Relaxed structures from a DFT study of Ti on Zr's site at the prismatic ⟨a⟩ edge dislocation in Zr (P63/mmc)

They can include metastable forms and reference structures, such as a clean host or a free molecule. Learned potentials proposed many of the starting structures, and made any amorphous part.

The defect in the dipole's cell (TiZr647), relaxed in PBEsol with the first 414 atoms held:
648
Lattice="42.8226 0 0 1.4974 33.2304 0 0 0 10.2462" pbc="T T T"
Zr 25.672 1.623 0.001
Zr 35.514 1.585 0.002
Zr 22.397 1.718 0.001
Zr 38.797 1.658 0.001
Zr 19.105 1.843 0.001
Zr 42.098 1.768 0.001
Zr 2.595 1.905 0.001
Zr 5.899 1.98 0.001
Zr 9.207 1.999 0
Zr 12.515 1.992 0
Zr 15.815 1.95 0.001
Zr 27.325 4.314 0.002
Zr 30.59 4.271 0.002
Zr 33.858 4.281 0.002
Zr 37.131 4.336 0.002
Zr 24.057 4.397 0.002
Zr 40.414 4.427 0.001
Zr 20.778 4.509 0.001
Zr 0.894 4.551 0.001
Zr 17.471 4.646 0.001
Zr 4.231 4.682 0.001
Zr 7.544 4.727 0
Zr 10.853 4.735 0
Zr 14.162 4.714 0.001
Zr 28.981 7.032 0.002
Zr 32.212 7.011 0.002
Zr 35.45 7.041 0.002
Zr 25.745 7.098 0.002
Zr 38.702 7.116 0.001
Zr 22.488 7.199 0.002
Zr 41.988 7.227 0.001
Zr 19.185 7.325 0.002
Zr 2.51 7.369 0
Zr 5.886 7.537 -0.001
Zr 15.815 7.493 0.002
Zr 9.193 7.571 0
Zr 12.492 7.559 0
Zr 27.467 9.833 0.002
Zr 30.615 9.784 0.002
Zr 33.768 9.786 0.002
Zr 36.917 9.84 0.002
Zr 24.33 9.92 0.002
Zr 40.05 9.937 0.001
Zr 21.213 10.041 0.002
Zr 43.151 10.082 0
Zr 18.153 10.219 0.001
Zr 3.355 10.304 0
Zr 6.324 10.525 0
Zr 15.158 10.459 0
Zr 9.267 10.57 -0.001
Zr 12.204 10.558 0.001
Zr 22.896 12.801 0.002
Zr 1.659 13.036 0
Zr 19.847 12.976 0.001
Zr 4.687 13.236 0
Zr 16.818 13.181 0.001
Zr 7.727 13.33 0
Zr 10.751 13.344 0
Zr 13.777 13.309 0.001
Zr 21.46 15.733 0.001
Zr 18.414 15.911 0.001
Zr 3.085 15.954 0
Zr 15.351 16.044 0
Zr 6.154 16.076 0
Zr 9.221 16.135 0
Zr 12.281 16.124 0
Zr 19.999 18.65 0.001
Zr 4.565 18.797 0
Zr 16.923 18.771 0
Zr 7.654 18.88 0
Zr 10.747 18.906 0
Zr 13.839 18.861 0
Zr 18.519 21.497 0
Zr 6.061 21.604 0
Zr 12.302 21.647 0
Zr 15.416 21.59 0
Zr 9.18 21.653 0
Zr 20.145 24.205 0
Zr 4.434 24.31 0.001
Zr 17.028 24.303 0
Zr 7.579 24.374 0
Zr 10.735 24.395 0
Zr 13.888 24.37 0
Zr 18.805 26.991 0
Zr 5.873 27.066 0.001
Zr 9.109 27.109 0
Zr 12.341 27.111 0
Zr 15.57 27.069 0
Zr 20.538 29.638 0
Zr 4.163 29.723 0.001
Zr 17.263 29.738 0
Zr 7.441 29.791 0
Zr 10.717 29.817 0
Zr 13.992 29.8 0
Zr 41.984 32.232 0.001
Zr 22.217 32.285 0.001
Zr 2.478 32.367 0.001
Zr 18.929 32.405 0.001
Zr 5.774 32.464 0.001
Zr 9.064 32.509 0
Zr 12.359 32.514 0
Zr 15.648 32.483 0.001
Zr 24.01 0.812 2.562
Zr 20.722 0.927 2.562
Zr 40.465 0.885 2.563
Zr 0.959 1.019 2.562
Zr 17.437 1.04 2.562
Zr 4.252 1.104 2.562
Zr 7.548 1.144 2.562
Zr 10.858 1.146 2.562
Zr 14.158 1.115 2.562
Zr 28.945 3.427 2.563
Zr 32.221 3.416 2.563
Zr 35.497 3.45 2.563
Zr 25.674 3.481 2.563
Zr 38.778 3.525 2.563
Zr 22.4 3.577 2.563
Zr 42.074 3.641 2.563
Zr 19.111 3.702 2.562
Zr 2.565 3.772 2.562
Zr 5.868 3.815 2.562
Zr 9.192 3.811 2.562
Zr 12.52 3.81 2.562
Zr 15.829 3.793 2.562
Zr 30.59 6.118 2.563
Zr 33.822 6.127 2.563
Zr 24.126 6.227 2.563
Zr 27.36 6.154 2.563
Zr 37.06 6.177 2.563
Zr 20.871 6.325 2.563
Zr 40.314 6.259 2.563
Zr 0.78 6.364 2.562
Zr 4.149 6.444 2.561
Zr 7.514 6.436 2.561
Zr 10.855 6.436 2.562
Zr 14.204 6.439 2.563
Zr 17.565 6.43 2.563
Zr 32.183 8.837 2.564
Zr 25.886 8.916 2.563
Zr 29.029 8.854 2.564
Zr 35.339 8.866 2.564
Zr 38.481 8.937 2.563
Zr 22.765 9.011 2.563
Zr 41.598 9.038 2.562
Zr 19.672 9.122 2.563
Zr 1.852 9.156 2.561
Zr 7.788 9.242 2.561
Zr 10.742 9.245 2.56
Zr 13.693 9.245 2.559
Zr 4.849 9.253 2.56
Zr 16.643 9.253 2.563
Zr 24.39 11.719 2.563
Zr 21.299 11.835 2.563
Zr 43.042 11.869 2.562
Zr 3.256 12.031 2.561
Zr 18.245 11.991 2.562
Zr 6.252 12.135 2.561
Zr 9.245 12.12 2.561
Zr 12.247 12.128 2.562
Zr 15.234 12.129 2.562
Zr 22.905 14.56 2.562
Zr 19.847 14.716 2.562
Zr 1.649 14.751 2.562
Zr 4.686 14.91 2.562
Zr 16.806 14.877 2.562
Zr 7.721 14.977 2.562
Zr 10.741 14.984 2.562
Zr 13.764 14.97 2.562
Zr 21.44 17.472 2.562
Zr 18.396 17.64 2.562
Zr 3.083 17.668 2.562
Zr 6.146 17.778 2.561
Zr 9.209 17.829 2.561
Zr 12.265 17.821 2.561
Zr 15.333 17.754 2.562
Zr 20.008 20.408 2.561
Zr 16.929 20.532 2.562
Zr 4.534 20.555 2.562
Zr 7.631 20.631 2.562
Zr 13.832 20.615 2.561
Zr 10.731 20.654 2.562
Zr 18.584 23.295 2.561
Zr 6 23.404 2.562
Zr 12.303 23.443 2.561
Zr 15.45 23.387 2.561
Zr 9.15 23.45 2.561
Zr 20.449 26.014 2.561
Zr 4.234 26.131 2.562
Zr 17.187 26.119 2.561
Zr 7.483 26.199 2.562
Zr 10.718 26.221 2.562
Zr 13.95 26.192 2.561
Zr 22.161 28.705 2.562
Zr 2.528 28.824 2.562
Zr 18.88 28.819 2.561
Zr 5.808 28.908 2.562
Zr 15.611 28.906 2.561
Zr 9.079 28.956 2.562
Zr 12.346 28.957 2.561
Zr 23.836 31.37 2.562
Zr 20.542 31.496 2.562
Zr 43.67 31.486 2.562
Zr 4.143 31.59 2.562
Zr 17.265 31.596 2.562
Zr 7.425 31.656 2.562
Zr 10.708 31.683 2.562
Zr 13.991 31.662 2.562
Zr 25.672 1.623 5.125
Zr 35.515 1.585 5.125
Zr 22.397 1.718 5.124
Zr 38.797 1.658 5.125
Zr 19.105 1.843 5.124
Zr 42.098 1.768 5.124
Zr 2.595 1.905 5.124
Zr 5.899 1.98 5.124
Zr 9.207 1.999 5.123
Zr 12.515 1.992 5.123
Zr 15.815 1.95 5.124
Zr 27.325 4.314 5.125
Zr 30.59 4.271 5.125
Zr 33.857 4.28 5.125
Zr 37.131 4.336 5.125
Zr 24.057 4.397 5.125
Zr 40.414 4.427 5.124
Zr 20.778 4.509 5.124
Zr 0.894 4.551 5.124
Zr 17.471 4.646 5.124
Zr 4.231 4.682 5.124
Zr 7.544 4.728 5.123
Zr 10.853 4.735 5.123
Zr 14.162 4.714 5.124
Zr 28.981 7.032 5.125
Zr 32.212 7.011 5.125
Zr 35.45 7.041 5.125
Zr 25.745 7.098 5.125
Zr 38.702 7.116 5.125
Zr 22.489 7.199 5.125
Zr 41.988 7.227 5.124
Zr 19.185 7.325 5.125
Zr 2.51 7.369 5.123
Zr 5.886 7.537 5.122
Zr 15.815 7.493 5.125
Zr 9.193 7.571 5.123
Zr 12.492 7.559 5.123
Zr 27.467 9.833 5.125
Zr 30.615 9.784 5.125
Zr 33.768 9.786 5.125
Zr 36.917 9.84 5.125
Zr 24.33 9.92 5.125
Zr 40.05 9.937 5.124
Zr 21.213 10.041 5.125
Zr 43.151 10.082 5.123
Zr 18.153 10.219 5.124
Zr 3.355 10.304 5.123
Zr 6.324 10.525 5.123
Zr 15.158 10.459 5.123
Zr 9.267 10.57 5.123
Zr 12.204 10.558 5.124
Zr 22.896 12.801 5.125
Zr 1.659 13.036 5.123
Zr 19.847 12.975 5.125
Zr 4.687 13.236 5.123
Zr 16.818 13.181 5.124
Zr 7.727 13.33 5.123
Zr 10.75 13.344 5.123
Zr 13.776 13.309 5.124
Zr 21.46 15.733 5.124
Zr 18.414 15.911 5.124
Zr 3.085 15.954 5.123
Zr 15.351 16.044 5.124
Zr 6.154 16.076 5.123
Zr 9.221 16.135 5.123
Zr 12.281 16.124 5.123
Zr 19.999 18.65 5.124
Zr 4.565 18.797 5.123
Zr 16.923 18.771 5.124
Zr 7.654 18.88 5.123
Zr 10.747 18.906 5.123
Zr 13.839 18.861 5.123
Zr 18.519 21.497 5.123
Zr 6.061 21.604 5.123
Zr 12.302 21.647 5.123
Zr 15.416 21.59 5.123
Zr 9.18 21.653 5.123
Zr 20.145 24.205 5.123
Zr 4.434 24.31 5.124
Zr 17.028 24.303 5.123
Zr 7.579 24.374 5.123
Zr 10.735 24.395 5.123
Zr 13.888 24.37 5.123
Zr 18.805 26.991 5.123
Zr 5.873 27.066 5.124
Zr 9.109 27.109 5.123
Zr 12.341 27.111 5.123
Zr 15.57 27.069 5.123
Zr 20.538 29.638 5.123
Zr 4.163 29.723 5.124
Zr 17.263 29.738 5.123
Zr 7.441 29.791 5.123
Zr 10.717 29.817 5.123
Zr 13.992 29.8 5.123
Zr 41.984 32.232 5.124
Zr 22.217 32.285 5.124
Zr 2.478 32.367 5.124
Zr 18.929 32.405 5.124
Zr 5.774 32.464 5.124
Zr 9.064 32.509 5.124
Zr 12.359 32.514 5.123
Zr 15.648 32.483 5.124
Zr 24.01 0.812 7.685
Zr 20.722 0.927 7.685
Zr 40.465 0.885 7.686
Zr 0.959 1.019 7.685
Zr 17.437 1.04 7.685
Zr 4.252 1.104 7.685
Zr 7.547 1.144 7.685
Zr 10.857 1.146 7.685
Zr 14.158 1.115 7.685
Zr 28.945 3.427 7.686
Zr 32.221 3.416 7.686
Zr 35.497 3.45 7.686
Zr 25.674 3.481 7.686
Zr 38.778 3.526 7.686
Zr 22.4 3.577 7.686
Zr 42.074 3.641 7.686
Zr 19.111 3.702 7.685
Zr 2.565 3.772 7.686
Zr 5.868 3.815 7.685
Zr 9.192 3.811 7.685
Zr 12.52 3.81 7.685
Zr 15.829 3.793 7.685
Zr 30.59 6.118 7.686
Zr 33.822 6.127 7.686
Zr 24.126 6.227 7.686
Zr 27.36 6.154 7.686
Zr 37.06 6.177 7.686
Zr 20.871 6.325 7.686
Zr 40.314 6.259 7.686
Zr 0.78 6.364 7.685
Zr 4.149 6.444 7.684
Zr 7.513 6.436 7.684
Zr 10.855 6.436 7.685
Zr 14.203 6.439 7.686
Zr 17.565 6.43 7.686
Zr 32.183 8.837 7.687
Zr 25.886 8.916 7.686
Zr 29.029 8.854 7.687
Zr 35.339 8.866 7.687
Zr 38.481 8.937 7.686
Zr 22.765 9.011 7.686
Zr 41.598 9.038 7.685
Zr 19.672 9.122 7.686
Zr 1.852 9.156 7.684
Zr 7.788 9.242 7.684
Zr 10.742 9.245 7.683
Zr 13.693 9.245 7.682
Zr 4.849 9.253 7.683
Zr 16.643 9.253 7.686
Zr 24.39 11.719 7.686
Zr 21.299 11.835 7.686
Zr 43.042 11.869 7.685
Zr 3.256 12.031 7.684
Zr 18.245 11.991 7.685
Zr 6.252 12.135 7.684
Zr 9.245 12.12 7.684
Zr 12.247 12.129 7.685
Zr 15.234 12.129 7.685
Zr 22.905 14.56 7.686
Zr 19.847 14.716 7.685
Zr 1.649 14.751 7.685
Zr 4.686 14.91 7.685
Zr 16.806 14.877 7.685
Zr 7.721 14.977 7.685
Zr 10.741 14.984 7.685
Zr 13.764 14.969 7.685
Zr 21.44 17.472 7.685
Zr 18.396 17.64 7.685
Zr 3.083 17.668 7.685
Zr 6.146 17.778 7.684
Zr 9.209 17.829 7.684
Zr 12.265 17.821 7.684
Zr 15.333 17.754 7.685
Zr 20.008 20.408 7.684
Zr 16.929 20.532 7.684
Zr 4.534 20.555 7.685
Zr 7.631 20.631 7.685
Zr 13.832 20.615 7.684
Zr 10.731 20.654 7.685
Zr 18.584 23.295 7.684
Zr 6 23.404 7.685
Zr 12.303 23.443 7.684
Zr 15.45 23.387 7.684
Zr 9.15 23.45 7.684
Zr 20.449 26.014 7.684
Zr 4.234 26.131 7.685
Zr 17.187 26.119 7.684
Zr 7.483 26.199 7.685
Zr 10.719 26.221 7.684
Zr 13.95 26.192 7.684
Zr 22.161 28.705 7.685
Zr 2.528 28.824 7.685
Zr 18.88 28.819 7.685
Zr 5.808 28.908 7.685
Zr 15.611 28.906 7.684
Zr 9.079 28.956 7.684
Zr 12.346 28.957 7.685
Zr 23.836 31.37 7.685
Zr 20.542 31.496 7.685
Zr 43.67 31.486 7.686
Zr 4.143 31.59 7.685
Zr 17.265 31.596 7.685
Zr 7.425 31.656 7.685
Zr 10.708 31.683 7.685
Zr 13.991 31.662 7.685
Zr 32.232 1.549 0.001
Zr 28.948 1.562 0.002
Zr 29.077 12.609 0.001
Zr 32.177 12.577 0.001
Zr 35.278 12.61 0.001
Zr 25.979 12.685 0.001
Zr 38.372 12.697 0.002
Zr 41.447 12.831 0.001
Zr 30.64 15.408 0
Zr 33.694 15.405 0.001
Zr 27.57 15.464 0.002
Zr 36.756 15.471 0.001
Zr 24.506 15.571 0.001
Zr 39.819 15.588 0.002
Zr 42.861 15.771 0.001
Zr 32.161 18.25 0
Zr 26.093 18.336 0.001
Zr 29.136 18.251 0
Zr 35.173 18.262 0.002
Zr 38.215 18.34 0.002
Zr 23.053 18.492 0
Zr 41.253 18.511 0
Zr 1.486 18.678 0
Zr 30.646 21.093 0.003
Zr 33.65 21.141 0.044
Zr 36.642 21.092 0.004
Zr 21.606 21.376 0.001
Zr 42.686 21.39 0.001
Zr 2.954 21.514 0.001
Zr 26.268 23.965 0.005
Zr 29.219 23.983 0.009
Zr 35.084 23.963 0.047
Zr 38.018 23.979 0.017
Zr 23.239 24.093 0
Zr 41.036 24.097 0.005
Zr 1.306 24.213 0.001
Zr 25.374 26.788 0
Zr 28.735 26.788 -0.001
Zr 32.093 26.776 0.001
Zr 35.423 26.773 0.005
Zr 38.811 26.787 -0.001
Zr 22.063 26.891 0.001
Zr 42.164 26.885 0.004
Zr 2.624 26.989 0.001
Zr 27.111 29.429 0.001
Zr 30.429 29.409 0.004
Zr 33.752 29.414 -0.001
Zr 37.069 29.405 0.004
Zr 23.827 29.512 0
Zr 40.377 29.477 0
Zr 43.692 29.613 0.001
Zr 28.785 32.103 0.001
Zr 32.086 32.081 0.001
Zr 35.394 32.089 0.002
Zr 38.684 32.134 0.001
Zr 25.502 32.178 0.001
Zr 32.163 23.961 0.052
Zr 27.292 0.738 2.563
Zr 30.584 0.714 2.563
Zr 33.876 0.724 2.563
Zr 37.164 0.778 2.563
Zr 27.495 11.632 2.563
Zr 30.61 11.582 2.563
Zr 33.733 11.584 2.562
Zr 36.851 11.642 2.563
Zr 39.956 11.74 2.562
Zr 32.161 14.327 2.562
Zr 25.984 14.447 2.562
Zr 29.07 14.367 2.562
Zr 35.254 14.365 2.563
Zr 38.34 14.459 2.563
Zr 41.418 14.582 2.563
Zr 30.627 17.109 2.561
Zr 33.683 17.107 2.561
Zr 27.557 17.18 2.562
Zr 36.747 17.182 2.562
Zr 24.489 17.302 2.562
Zr 39.815 17.312 2.563
Zr 42.861 17.497 2.562
Zr 29.132 19.918 2.561
Zr 32.157 19.91 2.56
Zr 35.164 19.935 2.561
Zr 26.089 20.035 2.561
Zr 38.205 20.033 2.563
Zr 23.058 20.231 2.561
Zr 41.231 20.239 2.563
Zr 1.453 20.431 2.563
Ti 33.62 22.626 2.552
Zr 30.755 22.674 2.565
Zr 36.492 22.739 2.566
Zr 27.772 22.753 2.562
Zr 24.761 22.984 2.561
Zr 39.509 22.964 2.564
Zr 21.701 23.169 2.561
Zr 42.564 23.181 2.563
Zr 2.858 23.315 2.563
Zr 33.735 25.588 2.564
Zr 27.123 25.725 2.561
Zr 30.429 25.674 2.561
Zr 37.077 25.724 2.562
Zr 23.757 25.887 2.561
Zr 40.441 25.889 2.563
Zr 43.779 26.026 2.563
Zr 28.776 28.514 2.562
Zr 32.099 28.481 2.563
Zr 35.385 28.495 2.562
Zr 25.469 28.571 2.562
Zr 38.721 28.567 2.562
Zr 42.052 28.707 2.562
Zr 30.433 31.231 2.563
Zr 33.736 31.226 2.563
Zr 27.126 31.272 2.562
Zr 37.038 31.253 2.563
Zr 40.349 31.348 2.562
Zr 32.231 1.549 5.125
Zr 28.948 1.562 5.125
Zr 29.077 12.609 5.124
Zr 32.177 12.577 5.124
Zr 35.278 12.61 5.124
Zr 25.979 12.685 5.124
Zr 38.372 12.697 5.124
Zr 41.447 12.831 5.124
Zr 30.64 15.408 5.124
Zr 33.694 15.405 5.124
Zr 27.57 15.464 5.123
Zr 36.756 15.471 5.124
Zr 24.506 15.571 5.124
Zr 39.819 15.588 5.124
Zr 42.861 15.771 5.124
Zr 26.093 18.336 5.123
Zr 29.136 18.251 5.123
Zr 32.161 18.25 5.12
Zr 35.172 18.262 5.121
Zr 38.215 18.34 5.123
Zr 23.053 18.492 5.124
Zr 41.252 18.511 5.125
Zr 1.486 18.678 5.124
Zr 27.662 21.089 5.125
Zr 30.646 21.093 5.122
Zr 33.649 21.145 5.069
Zr 36.642 21.092 5.124
Zr 24.655 21.22 5.125
Zr 39.64 21.225 5.131
Zr 21.606 21.376 5.123
Zr 42.685 21.39 5.125
Zr 2.954 21.514 5.124
Zr 26.267 23.965 5.119
Zr 29.219 23.983 5.115
Zr 32.162 23.963 5.086
Zr 35.085 23.966 5.096
Zr 38.019 23.979 5.112
Zr 23.239 24.093 5.123
Zr 41.036 24.097 5.123
Zr 1.306 24.213 5.125
Zr 25.374 26.788 5.124
Zr 28.735 26.788 5.124
Zr 32.094 26.776 5.123
Zr 35.424 26.774 5.121
Zr 38.811 26.787 5.127
Zr 22.063 26.891 5.123
Zr 42.164 26.885 5.122
Zr 2.624 26.989 5.123
Zr 27.111 29.429 5.124
Zr 30.429 29.409 5.122
Zr 33.752 29.415 5.126
Zr 37.07 29.406 5.121
Zr 23.827 29.512 5.125
Zr 40.377 29.477 5.125
Zr 43.692 29.613 5.124
Zr 28.786 32.103 5.125
Zr 32.086 32.081 5.125
Zr 35.393 32.089 5.124
Zr 38.684 32.134 5.125
Zr 25.502 32.178 5.124
Zr 27.293 0.737 7.686
Zr 30.583 0.712 7.686
Zr 33.877 0.723 7.686
Zr 37.164 0.778 7.686
Zr 27.495 11.632 7.686
Zr 30.61 11.581 7.686
Zr 33.733 11.584 7.686
Zr 36.851 11.642 7.686
Zr 39.956 11.739 7.686
Zr 32.16 14.326 7.685
Zr 25.983 14.447 7.685
Zr 29.069 14.365 7.686
Zr 35.255 14.364 7.686
Zr 38.341 14.457 7.686
Zr 41.419 14.581 7.686
Zr 30.625 17.109 7.684
Zr 33.683 17.107 7.684
Zr 27.555 17.176 7.685
Zr 36.747 17.181 7.685
Zr 24.489 17.3 7.685
Zr 39.815 17.308 7.686
Zr 42.861 17.495 7.685
Zr 29.13 19.916 7.684
Zr 32.16 19.896 7.683
Zr 35.159 19.918 7.683
Zr 26.086 20.031 7.684
Zr 38.206 20.027 7.686
Zr 23.056 20.232 7.684
Zr 41.235 20.24 7.686
Zr 1.454 20.432 7.686
Zr 33.621 22.638 7.679
Zr 30.696 22.67 7.687
Zr 36.555 22.733 7.688
Zr 27.751 22.755 7.685
Zr 24.76 22.991 7.684
Zr 39.519 22.989 7.687
Zr 21.701 23.168 7.684
Zr 42.566 23.183 7.686
Zr 2.86 23.315 7.686
Zr 33.745 25.641 7.687
Zr 27.128 25.72 7.684
Zr 30.443 25.665 7.684
Zr 37.065 25.709 7.686
Zr 23.754 25.89 7.684
Zr 40.456 25.897 7.686
Zr 43.781 26.029 7.686
Zr 28.782 28.509 7.686
Zr 32.092 28.478 7.686
Zr 35.397 28.489 7.686
Zr 25.473 28.568 7.685
Zr 38.716 28.564 7.686
Zr 42.052 28.705 7.686
Zr 30.432 31.227 7.686
Zr 33.737 31.226 7.686
Zr 37.039 31.249 7.686
Zr 27.127 31.27 7.686
Zr 40.349 31.348 7.686
Zr 27.662 21.089 10.245
Zr 24.655 21.22 10.244
Zr 39.641 21.225 10.242
